Calculations on Re3Fe3Ni2 (#38) with GGA-PBEsol yield a density of states N(E) averaged over approximately EF ± 0.2 eV of 0.904 states/eV per atom, a degree of spin polarisation around EF of 35.27 % and a largest local spin magnetic moment μ_spin of 1.599 μ_B. With GGA-PBE, we obtain for LiAg3Pd2H4 (#38) (ε_[100] = +2%, uniaxial) a density of states N(E) averaged over approximately EF ± 0.2 eV of 0.130 states/eV per atom, an E(ε) − E(0) of 0.709 meV atom⁻¹ and a uniaxial tensile stress (negative in compression) of 1.112 GPa. Calculations on ZrWC2 (#187) ((0001) biaxial strain, ε∥ = +2%, ε⊥ = 0) with revPBE yield a density of states N(E) averaged over approximately EF ± 0.2 eV of 0.678 states/eV per atom, a Fermi-surface average of vF of 2.836 10⁵ m/s, an E(ε) − E(0) of 16.69 meV atom⁻¹ and a mean in-plane normal stress in the tension-positive convention of 11.08 GPa. Calculations on NbW2CN2 (#156) with WC yield a density of states N(E) averaged over approximately EF ± 0.2 eV of 0.311 states/eV per atom. Calculations on Ta3Mo (P2/m) with rev-vdW-DF2 yield a density of states N(E) averaged over approximately EF ± 0.2 eV of 1.067 states/eV per atom. Calculations on NaAuB2Te4 (#97) (lattice parameters set to NaAgB2Te4 values) with GGA-PBEsol yield a density of states N(E) averaged over approximately EF ± 0.2 eV of 0.247 states/eV per atom. Calculations on NbMoPt6 (#187) (ε_[0001] = +1%, uniaxial) with r2SCAN+rVV10 yield a density of states N(E) averaged over approximately EF ± 0.2 eV of 0.521 states/eV per atom. With GGA-PBE, we obtain for RuNbO4 (#65) a density of states N(E) averaged over approximately EF ± 0.2 eV of 0.569 states/eV per atom, a degree of spin polarisation around EF of -45.00 % and a largest local spin magnetic moment μ_spin of 0.802 μ_B. Calculations on FeSb2 (I4/mcm) (+1% uniaxial strain along [001]) with optB86b-vdW yield a density of states N(E) averaged over approximately EF ± 0.2 eV of 0.858 states/eV per atom and a largest local spin magnetic moment μ_spin of 1.333 μ_B. Calculations on FeAu2Ni (#123) with GGA-PBE (remark: not the ground state) yield a density of states N(E) averaged over approximately EF ± 0.2 eV of 1.289 states/eV per atom, a Fermi-surface average of vF of 2.140 10⁵ m/s, a degree of spin polarisation around EF of -76.71 % and a largest local spin magnetic moment μ_spin of 3.128 μ_B. With GGA-PBE, we obtain for Zr2Nb3N5 (P-6m2) (on the lattice of Ti2Nb3N5) a density of states N(E) averaged over approximately EF ± 0.2 eV of 0.304 states/eV per atom. Calculations on Pt3PdGe2Si2 (#6) ((010) biaxial strain, ε = -0.75%) with LDA yield a density of states N(E) averaged over approximately EF ± 0.2 eV of 0.247 states/eV per atom, an E(ε) − E(0) of 1.251 meV atom⁻¹ and a mean in-plane normal stress in the tension-positive convention of -1.707 GPa. Calculations on NaTl-type LiGa with r²SCAN (remark: doubtful) yield a density of states N(E) averaged over approximately EF ± 0.2 eV of 0.088 states/eV per atom. With r²SCAN, we obtain for MoSn2S3Se3 (#156) (at 0.5 GPa) (remark: doubtful) a density of states N(E) averaged over approximately EF ± 0.2 eV of 0.178 states/eV per atom. With LDA, we obtain for CuInSn (I4mm) (remark: doubtful) a density of states N(E) averaged over approximately EF ± 0.2 eV of 0.488 states/eV per atom and a Fermi-surface average of vF of 9.638 10⁵ m/s. With LDA, we obtain for Ni2SSe (#99) a density of states N(E) averaged over approximately EF ± 0.2 eV of 1.154 states/eV per atom and a Fermi-surface average of vF of 3.196 10⁵ m/s. With GGA-PBEsol, we obtain for Fe5Pt3Ni2 (#123) ((100) biaxial strain, ε = -1.5%) a density of states N(E) averaged over approximately EF ± 0.2 eV of 0.765 states/eV per atom, a degree of spin polarisation around EF of -47.18 %, a largest local spin magnetic moment μ_spin of 2.748 μ_B and a mean in-plane normal stress in the tension-positive convention of -7.086 GPa. With GGA-PBE, we obtain for WTaAg2 (#44) (at 3 GPa) a density of states N(E) averaged over approximately EF ± 0.2 eV of 0.938 states/eV per atom and a Fermi-surface average of vF of 2.758 10⁵ m/s. Calculations on AuPd4In3 (#187) with optB88-vdW (remark: doubtful) yield a density of states N(E) averaged over approximately EF ± 0.2 eV of 0.607 states/eV per atom. Calculations on IrPt (#166) ((10-10) biaxial strain, ε = +1.5%) with r²SCAN yield a density of states N(E) averaged over approximately EF ± 0.2 eV of 1.330 states/eV per atom, a Fermi-surface average of vF of 4.775 10⁵ m/s, an E(ε) − E(0) of 10.23 meV atom⁻¹ and a mean in-plane normal stress in the tension-positive convention of 7.070 GPa. With GGA-PBEsol, we obtain for Hf2Ti3N5 (#166) a density of states N(E) averaged over approximately EF ± 0.2 eV of 0.409 states/eV per atom. Calculations on tetragonal chromium monoboride (#141) (under uniaxial strain of -1.5% in the [100] direction, other dimensions fixed) with GGA-PBE yield a density of states N(E) averaged over approximately EF ± 0.2 eV of 0.500 states/eV per atom. With GGA-PBE, we obtain for B2 WMo a density of states N(E) averaged over approximately EF ± 0.2 eV of 0.522 states/eV per atom, a Fermi-surface average of vF of 6.226 10⁵ m/s, a VRH shear modulus G of 135.7 GPa, a Young's modulus (Voigt–Reuss–Hill average) of 351.2 GPa, a single-crystal elastic constant C11 of 494.9 GPa and a single-crystal elastic constant C12 of 178.7 GPa. With GGA-PBEsol, we obtain for RhCu2Al3 (#42) (at 2.5 GPa) a density of states N(E) averaged over approximately EF ± 0.2 eV of 0.368 states/eV per atom. With GGA-PBEsol, we obtain for ThSbTe (#129) ((001) biaxial strain, ε = +1.5%) a density of states N(E) averaged over approximately EF ± 0.2 eV of 0.468 states/eV per atom, an E(ε) − E(0) of 5.843 meV atom⁻¹ and a mean in-plane normal stress in the tension-positive convention of 2.052 GPa. With PBE+D3, we obtain for Ag2Ga2Se3Te (#156) (lattice parameters set to In2Ga2Se3Te values) a density of states N(E) averaged over approximately EF ± 0.2 eV of 0.666 states/eV per atom. With GGA-PBEsol, we obtain for CSi9 (#160) a density of states N(E) averaged over approximately EF ± 0.2 eV of 0.081 states/eV per atom. With LDA+U, we obtain for EuHfP2 (#166) (at 1.5 GPa) (remark: doubtful) a density of states N(E) averaged over approximately EF ± 0.2 eV of 0.226 states/eV per atom and a degree of spin polarisation around EF of 32.54 %. With GGA-PBEsol, we obtain for Nb (Im-3m) (+1.5% biaxial strain in the (001) plane, other dimensions held) a density of states N(E) averaged over approximately EF ± 0.2 eV of 1.524 states/eV per atom, a Fermi-surface average of vF of 5.547 10⁵ m/s, an E(ε) − E(0) of 9.813 meV atom⁻¹ and a mean in-plane normal stress in the tension-positive convention of 5.604 GPa. Calculations on ZrZn3 (Pm-3m) with GGA-PBE yield a density of states N(E) averaged over approximately EF ± 0.2 eV of 0.677 states/eV per atom, a Fermi-surface average of vF of 4.163 10⁵ m/s, a VRH shear modulus G of 44.51 GPa, a Young's modulus (Voigt–Reuss–Hill average) of 115.3 GPa, a single-crystal elastic constant C11 of 125.1 GPa and a single-crystal elastic constant C12 of 78.17 GPa. Calculations on MoNbSi2 (#166) with GGA-PBEsol yield a density of states N(E) averaged over approximately EF ± 0.2 eV of 0.878 states/eV per atom and a Fermi-surface average of vF of 3.950 10⁵ m/s. Calculations on NbPdSi2 (P21/m) (at 6 GPa) with LDA yield a density of states N(E) averaged over approximately EF ± 0.2 eV of 0.386 states/eV per atom.